1. tetragonal YSc2N3 [I4/mmm]: SevenNet-l3i5 (machine-learned potential) min. optical phonon freq. at Γ (imag. as negative) 166.4 cm^-1
2. rhombohedral PbCdSeTe [R3m]: PET-MAD-S 1.6 (machine-learned potential) min. optical phonon freq. at Γ (imag. as negative) 52.52 cm^-1
3. tetragonal GaAlTeO6 [P-42_1m]: DFT (PBE) min. optical phonon freq. at Γ (imag. as negative) 126.3 cm^-1
4. tetragonal CaZn2Ge2 [P4/nmm]: PET-OMAD-S (machine-learned potential) min. optical phonon freq. at Γ (imag. as negative) 32.99 cm^-1
5. tetragonal Na3AsSe4 [P-42_1c]: DFT (PBE) (remark: doubtful) min. optical phonon freq. at Γ (imag. as negative) 18.80 cm^-1
6. orthorhombic InGa2Al2P5 [Imm2]: DFT-LDA min. optical phonon freq. at Γ (imag. as negative) 64.67 cm^-1
7. CrTaO4 [Cmmm]: PET-OMat-S (machine-learned potential) min. optical phonon freq. at Γ (imag. as negative) 43.21 cm^-1
8. Hg4S2SeTe [Cm]: Stillinger-Weber (force field) min. optical phonon freq. at Γ (imag. as negative) 45.86 cm^-1
9. Ga2CO [R3m]: MACE-MPA-0 (machine-learned potential) min. optical phonon freq. at Γ (imag. as negative) 102.2 cm^-1
10. orthorhombic PdSeS [Pca2_1]: DFT (PBEsol) min. optical phonon freq. at Γ (imag. as negative) 30.11 cm^-1
11. Bi4Sb2Te9 [C2/m]: PET-MAD-S 1.6+D3(BJ) (machine-learned potential) min. optical phonon freq. at Γ (imag. as negative) 34.22 cm^-1
12. In3Al2NAs4 [R3m]: DFT (PBEsol) min. optical phonon freq. at Γ (imag. as negative) 30.95 cm^-1
13. monoclinic Co2Ag2Al3 [Cm]: SevenNet-l3i5 (machine-learned potential) min. optical phonon freq. at Γ (imag. as negative) 69.98 cm^-1
14. rhombohedral GaAlPSb [R3m]: PET-OMat-S (machine-learned potential) min. optical phonon freq. at Γ (imag. as negative) 54.88 cm^-1
15. trigonal Hf2TiCN2 [P-3m1]: PET-OMat-S (machine-learned potential) min. optical phonon freq. at Γ (imag. as negative) 112.3 cm^-1
16. rhombohedral Sb2STe2 [R3m]: SevenNet-l3i5+D3(BJ) (machine-learned potential) min. optical phonon freq. at Γ (imag. as negative) 47.47 cm^-1